Formula  Case  Functional  Remark  Activation barrier (from the adsorbed state) [eV]  Transition-state energy (relative to the separated reactants) [eV]  Reverse barrier (from an intermediate) [eV]
hydroxylated (0001) surface of α-quartz SiO2 with 9.7 geminal Si-OH groups per nm²  etch step (*O)2SiF2 + CH3F(g) → (*O)SiF3 + *OCH3 (CH3F breaking the Si-O back bond), 1.44 nm² cell  HSE06-D3(BJ)//r2SCAN+rVV10 with a CCSD(T) cluster correction  r2SCAN+rVV10 missed its lab check on barriers  3.55  3.14  1.62